Σ43 (335)[1-10] symmetric tilt grain boundary in fcc Rh / PBEsol + Landauer transport (remark: the same calculation in r2SCAN missed its lab check; a lower structure may exist) / ASR (area-specific resistance): 0.424 fΩ m² / average electron reflection coefficient: 48.9 % / area-normalized Landauer conductance: 1.155 ×10¹⁵ S/m²
7.7 F atoms per nm² between two FeB-type TiSi(010) crystals, listed from the bottom up, close-packed rows parallel / LAK + Landauer transport (remark: the same calculation in r2SCAN missed its lab check on sharp joins of pure metals; an idealized interface) / ASR (area-specific resistance): 6.48 fΩ m² / average electron reflection coefficient: 61.5 % / area-normalized Landauer conductance: 0.09488 ×10¹⁵ S/m²
the asymmetric 48.9° grain boundary (1 -4 0)/(-10 -2 7) (Σ51) in CsCl-type IrAl / LAK + Landauer transport (remark: the same calculation in r2SCAN missed its lab check on pure metals' clean boundaries; may not be converged) / ASR (area-specific resistance): 10.5 fΩ m² / mean probability of electron backscattering into the (1 -4 0) grain for incidence from that grain: 75.2 % / mean probability of electron backscattering into the (-10 -2 7) grain for incidence from that grain: 74.7 % / area-normalized Landauer conductance: 0.07108 ×10¹⁵ S/m²
the fcc Rh(111) / 1 atomic plane of rock-salt TiN(001) / fcc Rh(111) junction, listed from the bottom up, matched at 16:11:16 surface cells, strained by up to 1.6%, each crystal's close-packed rows turned from the last one's by 4° then 4°, the two leads twinned / LAK + Landauer transport (remark: the same calculation in r2SCAN missed its lab check on sharp joins of pure metals; an idealized interface) / ASR (area-specific resistance): 0.934 fΩ m² / average electron reflection coefficient: 67.6 % / area-normalized Landauer conductance: 0.7240 ×10¹⁵ S/m²
the Σ67 (776)[1-10] symmetric tilt grain boundary in bcc Mo / r²SCAN + Landauer transport (remark: this method missed its lab check; may not be converged) / ASR (area-specific resistance): 0.779 fΩ m² / average electron reflection coefficient: 48.5 % / area-normalized Landauer conductance: 0.6231 ×10¹⁵ S/m²
Σ73 (11 -3 4)[11-2] symmetric tilt grain boundary in bcc W / PBEsol + SOC + Landauer transport (remark: the same calculation in r2SCAN missed its lab check) / ASR (area-specific resistance): 1.79 fΩ m² / average electron reflection coefficient: 58.9 % / area-normalized Landauer conductance: 0.3288 ×10¹⁵ S/m²
Σ59 (7-13)[11-2] symmetric tilt grain boundary in CsCl-type RuAl / LDA + Landauer transport (remark: the same calculation in r2SCAN missed its lab check on pure metals' clean boundaries; its magnetic state is unsure) / ASR (area-specific resistance): 1.00 fΩ m² / average electron reflection coefficient: 57.2 % / area-normalized Landauer conductance: 0.5715 ×10¹⁵ S/m²
[-111] symmetric tilt Σ13(431) boundary of fcc Cu / r²SCAN + Landauer transport (remark: this method missed its lab check) / ASR (area-specific resistance): 0.142 fΩ m² / average electron reflection coefficient: 14.1 % / area-normalized Landauer conductance: 0.9939 ×10¹⁵ S/m²
hcp Ti(0001) / C11b MoSi2(110) junction, listed from the bottom up, matched at 7:3 surface cells, strained by up to 0.5%, each crystal's close-packed rows turned from the last one's by 19° / PBEsol + Landauer transport (remark: the same calculation in r2SCAN missed its lab check on sharp joins of pure metals; an idealized interface; may not be converged; sensitive to the cell, as the crystal has few channels) / ASR (area-specific resistance): 9.56 fΩ m² / mean reflection coefficient for electrons arriving from the bottom Ti layer: 90.1 % / mean electron reflection probability, upper MoSi2 side: 42.0 % / area-normalized Landauer conductance: 0.06912 ×10¹⁵ S/m²
interface of fcc Cu(111) with overlying FeB-type TiSi(010), listed from the bottom up, matched at 12:2 surface cells, strained by up to 0.7%, close-packed rows parallel / PBEsol + Landauer transport (remark: the same calculation in r2SCAN missed its lab check on sharp joins of pure metals; an idealized interface) / ASR (area-specific resistance): 5.89 fΩ m² / mean reflection coefficient for electrons arriving from the bottom Cu layer: 89.2 % / mean electron reflection probability, upper TiSi side: 52.8 % / area-normalized Landauer conductance: 0.1206 ×10¹⁵ S/m²
asymmetric 47° (-3 7 -6)/(-3 1 -6) GB in C11b-WSi2 / PBEsol + Landauer transport (remark: the same calculation in r2SCAN missed its lab check on pure metals' clean boundaries; a lower structure may exist; sensitive to the cell, as the crystal has few channels) / ASR (area-specific resistance): 21.6 fΩ m² / mean probability of electron backscattering into the (-3 7 -6) grain for incidence from that grain: 76.3 % / mean probability of electron backscattering into the (-3 1 -6) grain for incidence from that grain: 78.3 % / area-normalized Landauer conductance: 0.03578 ×10¹⁵ S/m²
(41-51) twin boundary in hexagonal close-packed ruthenium / LAK + Landauer transport (remark: the same calculation in r2SCAN missed its lab check) / ASR (area-specific resistance): 0.771 fΩ m² / average electron reflection coefficient: 53.1 % / area-normalized Landauer conductance: 0.6883 ×10¹⁵ S/m²
Σ31 (7-32)[11-2] symmetric tilt grain boundary in CsCl-type RhAl / LAK + Landauer transport (remark: the same calculation in r2SCAN missed its lab check on pure metals' clean boundaries) / ASR (area-specific resistance): 3.97 fΩ m² / average electron reflection coefficient: 62.6 % / area-normalized Landauer conductance: 0.1578 ×10¹⁵ S/m²
(101)[010] symmetric tilt grain boundary in θ-CuAl2 / r²SCAN + Landauer transport (remark: this method missed its lab check on pure metals' clean boundaries; a lower structure of the clean boundary exists) / ASR (area-specific resistance): 0.670 fΩ m² / average electron reflection coefficient: 39.5 % / area-normalized Landauer conductance: 0.5904 ×10¹⁵ S/m²
the asymmetric 26.5° grain boundary (7 -12 4)/(-13 -6 2) (Σ19) in CsCl-type NiAl / PBEsol + Landauer transport (remark: the same calculation in r2SCAN missed its lab check on pure metals' clean boundaries; a form of nearly equal energy has another resistance) / ASR (area-specific resistance): 0.438 fΩ m² / mean probability of electron backscattering into the (7 -12 4) grain for incidence from that grain: 31.8 % / mean probability of electron backscattering into the (-13 -6 2) grain for incidence from that grain: 30.5 % / area-normalized Landauer conductance: 0.7114 ×10¹⁵ S/m²
the bcc Mo(110) / about 10 Å of melt-quenched Ta / bcc Mo(110) junction, the lowest in energy of 2 small samples, listed from the bottom up, close-packed rows parallel / LAK + Landauer transport (remark: the same calculation in r2SCAN missed its lab check on sharp joins of pure metals; a learned potential made the glass; the film has at least partly crystallized) / ASR (area-specific resistance): 1.54 fΩ m² / average electron reflection coefficient: 63.2 % / area-normalized Landauer conductance: 0.4106 ×10¹⁵ S/m²
Σ3 (112)[1-10] symmetric tilt grain boundary in fcc Al / PBEsol + Landauer transport (remark: the same calculation in r2SCAN missed its lab check) / ASR (area-specific resistance): 0.297 fΩ m² / average electron reflection coefficient: 30.8 % / area-normalized Landauer conductance: 1.036 ×10¹⁵ S/m²
body-centred cubic Mo(110) contact with a 3-atomic-layer rocksalt-structure TiN(111) interlayer, N-terminated, listed from the bottom up, matched at 10:9:10 surface cells, strained by up to 0.9%, close-packed rows parallel / LAK + Landauer transport (remark: the same calculation in r2SCAN missed its lab check on sharp joins of pure metals; an idealized interface) / ASR (area-specific resistance): 2.44 fΩ m² / average electron reflection coefficient: 72.9 % / area-normalized Landauer conductance: 0.2991 ×10¹⁵ S/m²
the bcc Mo(110) / MnP-type PtSi(010) junction, listed from the bottom up, matched at 14:3 surface cells, strained by up to 2.1%, each crystal's close-packed rows turned from the last one's by 6° / LAK + Landauer transport (remark: the same calculation in r2SCAN missed its lab check on sharp joins of pure metals; an idealized interface) / ASR (area-specific resistance): 2.52 fΩ m² / mean reflection coefficient for electrons arriving from the bottom Mo layer: 78.1 % / mean electron reflection probability, upper PtSi side: 42.7 % / area-normalized Landauer conductance: 0.2402 ×10¹⁵ S/m²
the Σ21 (4-21)[11-2] symmetric tilt grain boundary in fcc Ir / r²SCAN + Landauer transport (remark: this method missed its lab check) / ASR (area-specific resistance): 0.597 fΩ m² / average electron reflection coefficient: 54.8 % / area-normalized Landauer conductance: 0.9181 ×10¹⁵ S/m²
F-decorated interface (3.5 F/nm²) between two L1_2-phase Al3Sc(111) crystals, listed from the bottom up, close-packed rows parallel, the two leads aligned / PBEsol + Landauer transport (remark: the same calculation in r2SCAN missed its lab check on sharp joins of pure metals; an idealized interface) / ASR (area-specific resistance): 1.89 fΩ m² / average electron reflection coefficient: 50.6 % / area-normalized Landauer conductance: 0.2672 ×10¹⁵ S/m²
bcc Mo(110) / 7.2 F atoms per nm² / hcp Ru(0001) junction, listed from the bottom up, matched at 14:15 surface cells, strained by up to 1.4%, each crystal's close-packed rows turned from the last one's by 11° / r²SCAN + Landauer transport (remark: this method missed its lab check on sharp joins of pure metals; an idealized interface) / ASR (area-specific resistance): 1.14 fΩ m² / mean reflection coefficient for electrons arriving from the bottom Mo layer: 54.5 % / mean electron reflection probability for incidence from the upper Ru: 67.8 % / area-normalized Landauer conductance: 0.5369 ×10¹⁵ S/m²
junction of two C40-phase TaSi2(0001) electrodes separated by a layer of O with an areal density of 3.4 atoms nm⁻², listed from the bottom up, close-packed rows parallel / PBEsol + SOC + Landauer transport (remark: the same calculation in r2SCAN missed its lab check on sharp joins of pure metals; an idealized interface) / ASR (area-specific resistance): 2.26 fΩ m² / average electron reflection coefficient: 43.4 % / area-normalized Landauer conductance: 0.1920 ×10¹⁵ S/m²
contact between two (001) faces of C54-phase TiSi2 with 11.9 interfacial carbon atoms per square nanometer, listed from the bottom up, close-packed rows parallel, with a the shortest axis and c the longest / PBEsol + Landauer transport (remark: the same calculation in r2SCAN missed its lab check on sharp joins of pure metals; an idealized interface; a lower structure may exist) / ASR (area-specific resistance): 2.48 fΩ m² / average electron reflection coefficient: 57.2 % / area-normalized Landauer conductance: 0.2302 ×10¹⁵ S/m²
fcc Cu(001) / Al-terminated CsCl-type RuAl(001) junction, listed from the bottom up, matched at 13:10 surface cells, strained by up to 1.7%, each crystal's close-packed rows turned from the last one's by 15° / LAK + Landauer transport (remark: the same calculation in r2SCAN missed its lab check on sharp joins of pure metals; an idealized interface) / ASR (area-specific resistance): 1.10 fΩ m² / mean reflection coefficient for electrons arriving from the bottom Cu layer: 53.7 % / mean electron reflection probability, upper RuAl side: 58.0 % / area-normalized Landauer conductance: 0.5071 ×10¹⁵ S/m²
bcc Mo(001) / Ru-terminated CsCl-type RuAl(001) junction, listed from the bottom up, strained by up to 2.8%, close-packed rows parallel / PBEsol + Landauer transport (remark: the same calculation in r2SCAN missed its lab check on sharp joins of pure metals; an idealized interface) / ASR (area-specific resistance): 3.48 fΩ m² / average electron reflection coefficient: 82.3 % / area-normalized Landauer conductance: 0.2366 ×10¹⁵ S/m²
Σ5 (001) twist grain boundary in fluorite CoSi2 / r²SCAN + Landauer transport (remark: this method missed its lab check on pure metals' clean boundaries; a lower structure may exist) / ASR (area-specific resistance): 1.97 fΩ m² / average electron reflection coefficient: 60.9 % / area-normalized Landauer conductance: 0.3095 ×10¹⁵ S/m²
the (310) twin boundary in MnP-type NiSi / PBEsol + Landauer transport (remark: the same calculation in r2SCAN missed its lab check on pure metals' clean boundaries) / ASR (area-specific resistance): 0.965 fΩ m² / average electron reflection coefficient: 37.8 % / area-normalized Landauer conductance: 0.3915 ×10¹⁵ S/m²
L12 Al3Sc(111) / about 5 Å of melt-quenched TaN / L12 Al3Sc(111) junction, the lowest in energy of 3 small samples, listed from the bottom up, close-packed rows parallel, the two leads aligned / r²SCAN + Landauer transport (remark: this method missed its lab check on sharp joins of pure metals; a learned potential made the glass; the film has reacted with the leads) / ASR (area-specific resistance): 3.74 fΩ m² / average electron reflection coefficient: 66.9 % / area-normalized Landauer conductance: 0.1788 ×10¹⁵ S/m²
the Mo-terminated A15 Mo3Al(001) / 8.2 Cl atoms per nm² / AlMo2-terminated A15 Mo3Al(001) junction, listed from the bottom up, close-packed rows parallel / LAK + Landauer transport (remark: the same calculation in r2SCAN missed its lab check on sharp joins of pure metals; an idealized interface; a lower structure may exist) / ASR (area-specific resistance): 3.46 fΩ m² / average electron reflection coefficient: 66.8 % / area-normalized Landauer conductance: 0.1930 ×10¹⁵ S/m²
bcc Mo(110) / 3 atomic planes of Ta-terminated rock-salt TaN(111) / fcc Cu(111) junction, listed from the bottom up, matched at 10:9:12 surface cells, strained by up to 3.8%, each crystal's close-packed rows turned from the last one's by 0° then 29° / r²SCAN + Landauer transport (remark: this method missed its lab check on sharp joins of pure metals; an idealized interface) / ASR (area-specific resistance): 2.17 fΩ m² / mean reflection coefficient for electrons arriving from the bottom Mo layer: 71.5 % / mean electron reflection probability for incidence from the upper Cu: 70.5 % / area-normalized Landauer conductance: 0.3278 ×10¹⁵ S/m²
the Si-terminated fluorite NiSi2(111) / 8 Cl atoms per nm² / Si-terminated fluorite NiSi2(111) junction, listed from the bottom up, close-packed rows parallel, the two leads aligned / LAK + Landauer transport (remark: the same calculation in r2SCAN missed its lab check on sharp joins of pure metals; an idealized interface) / ASR (area-specific resistance): 55.8 fΩ m² / average electron reflection coefficient: 96.9 % / area-normalized Landauer conductance: 0.01735 ×10¹⁵ S/m²